DFT results

Compound & Symmetry & System & Theory & Remark & Result \\
\hline
AuIn11Si12Se36 & P1 & - & HSE06+D3 & - & calculated band gap E$_{g}$ 0.98 eV \\
GdBi$_{23}$TeSe$_{29}$S$_{6}$ & Cm, #8 & - & r2SCAN+rVV10 & - & volumetric mass density 7.00 g/cc; decomposition energy (negative if stable) 99 meV/atom; cohesive energy E$_{c}$ 3.12 eV atom⁻¹ \\
chalcopyrite BeSnP$_{2}$ & - & - & HSE06 hybrid DFT & - & calculated band gap E$_{g}$ 1.62 eV \\
YCuTh$_{2}$O$_{5}$Se & P4/nmm, #129 & - & r2SCAN meta-GGA & - & mean atomic volume 15.4 Å3/atom \\
KLiCuPO$_{4}$ & C2, #5 & - & r2SCAN meta-GGA & - & single-particle level of the hole polaron measured from the VBM 2.26 eV; hole self-trapping energy 1.16 eV \\
AgZn$_{2}$InSe$_{4}$(001) surface & I-42m, #121 & sites: 1 & RPA, on RPBE's structures & - & ΔE_O* (RPA) 2.19 eV; ΔE_S* (RPA) 0.77 eV; oxygen adsorption energy minus sulfur adsorption energy within the random-phase approximation (RPA) 1.42 eV \\
Pd$_{5}$Se$_{4}$ & P2, #3 & - & r2SCAN meta-GGA & - & magnetic moment 0.00 μB per atom \\
Al3AsP2 & Cmc21 & - & HSE06 hybrid DFT & - & calculated direct gap E$_{g}$^dir 2.87 eV \\
BeAl$_{2}$SiN$_{4}$ & Pna2$_{1}$, #33 & cobalt interstitial defect & the study of a defect (r2SCAN, against HSE06's band edges) & - & defect formation energy (DFE) with E$_{F}$ at the center of the band gap, under defect-favoring growth conditions 5.44 eV; mid-gap formation enthalpy ΔH$_{f}$ of the Co interstitial (Δμ_Co = 0 relative to the element) 5.44 eV \\
RbK₃Sc₃₆Zr₁₆O₈ & P6̄m2 & - & r2SCAN meta-GGA & the magnetic order is undecided & maximum local moment m$_{max}$ 0.50 μ_B; saturation magnetisation μ_0M_s 0.10 T; magnitude of the spin polarization at the Fermi level 16 %; energy advantage of parallel spin alignment over the best alternative arrangement 0.0 meV per magnetic atom \\
Zn$_{2}$SiSe$_{4}$ & I-4, #82 & - & r2SCAN+rVV10 & - & volumetric mass density 4.93 g/cc; decomposition energy (negative if stable) 13 meV/atom; cohesive energy E$_{c}$ 3.39 eV atom⁻¹ \\
GdHS & P-6m2, #187 & - & r2SCAN meta-GGA & - & mean atomic volume 15.7 Å3/atom \\
Na4V2O7 & P212121 & - & HSE06 hybrid DFT & - & calculated direct gap E$_{g}$^dir 5.32 eV \\
Li$_{2}$VF$_{6}$ & R-3, #148 & - & r2SCAN+rVV10 & - & shear modulus 13 GPa; Young's modulus E 33 GPa \\
Zn8Ge3SiO16 & P2 & interstitial H & the study of a defect in DD-RSH-CAM (with r2SCAN's lattice and size correction) & - & E$_{A}$ − E$_{VBM}$ of the defect (DD-RSH-CAM) 4.84 eV; min(E$_{T}$ − E$_{V}$, E$_{C}$ − E$_{T}$) for the deepest defect level in DD-RSH-CAM 0.61 eV; depth of the hydrogen interstitial donor level below the conduction band edge, from DD-RSH-CAM 0.61 eV; E$_{f}$(H_i⁺) at the VBM (DD-RSH-CAM, relative to H$_{2}$ gas) -2.47 eV \\
Mg$_{4}$W$_{3}$TeO$_{16}$ & C2, #5 & - & HSE06 hybrid DFT & - & calculated band gap E$_{g}$ 4.59 eV \\
BiZn$_{6}$InSn$_{4}$O$_{6}$(100) surface & Pm, #6 & - & r2SCAN meta-GGA & - & r2SCAN molecular adsorption energy of H$_{2}$O -1.17 eV \\
Y$_{3}$Ge$_{5}$Br & Pmmn, #59 & - & DFT (PBEsol) & - & volumetric mass density 6.16 g/cc; decomposition energy (negative if stable) 39 meV/atom; electronic density of states at the Fermi level N(E$_{F}$) 0.34 per eV per atom \\
Hf$_{2}$ZrGe$_{3}$Sb$_{2}$Te & Pnma, #62 & - & r2SCAN+rVV10 & - & shear modulus 73 GPa; Young's modulus E 178 GPa \\
Pt$_{5}$SnP & P4/mmm, #123 & - & r2SCAN meta-GGA & - & magnetic moment 0.00 μB per atom \\
GdSc$_{15}$O$_{24}$ & R-3, #148 & - & r2SCAN meta-GGA & - & mean atomic volume 12.1 Å3/atom \\
Ir$_{2}$Ga$_{2}$Si & Pbcn, #60 & - & r2SCAN meta-GGA & - & mean atomic volume 15.0 Å3/atom \\
Sc$_{5}$Zr$_{3}$ & Amm2, #38 & - & r2SCAN meta-GGA & - & shear modulus 37 GPa; Young's modulus E 94 GPa \\
ScGe2Te2 & R-3m & - & DFT (PBEsol) & - & E$_{form}$ -0.57 eV atom⁻¹ \\
Li$_{6}$Nb$_{5}$WOF$_{35}$(001) surface & P1, #1 & - & band alignment in G0W0 (on r2SCAN's bands) & - & IP (G0W0) 10.49 eV; EA (G0W0, most stable surface) 5.33 eV \\
Mo2RuB2 & P4/mbm & (111) surface & r2SCAN meta-GGA & - & surface energy γ 2.90 J m-2 \\
Ho$_{2}$Pt(110) surface & I4/mcm, #140 & - & r2SCAN meta-GGA & - & surface energy γ 1.18 J m-2 \\
KRhSb & P4/nmm, #129 & - & r2SCAN+rVV10 & - & E$_{form}$ -0.46 eV atom⁻¹ \\
Zn$_{16}$GaGe$_{15}$N$_{32}$ & P1, #1 & - & r2SCAN meta-GGA & - & volumetric mass density 6.06 g/cc; decomposition energy (negative if stable) 20 meV/atom; cohesive energy E$_{c}$ 4.03 eV atom⁻¹; electronic density of states at the Fermi level N(E$_{F}$) 0.18 per eV per atom \\
HfI$_{2}$Cl$_{2}$ & P2/c, #13 & - & r2SCAN+rVV10 & - & mean atomic volume 34.4 Å3/atom \\
discandium trisulfide & C2/m, #12 & - & r2SCAN meta-GGA & - & bulk modulus 42 GPa \\
Zr$_{15}$WO$_{9}$N$_{16}$ & R3, #146 & - & r2SCAN meta-GGA & - & bulk modulus 180 GPa \\